In-Ga-Zn oxide (amorphous, 4:2:3 metal atomic ratio), Zn atom (bonded to 4 O; 3.67 Å from the defect) at an O vacancy (charge 0; the missing O was bonded to 3 In and 1 Zn; nearest metals In at 1.9 Å, In at 2.2 Å, Zn at 2.3 Å, In at 2.3 Å and Zn at 3.2 Å) by HSE06 on r²SCAN geometries (remark: such values missed their lab check; a learned potential made the glass; it may ionize in a larger cell) => ⁶⁷Zn quadrupolar coupling constant C_Q 16.1 MHz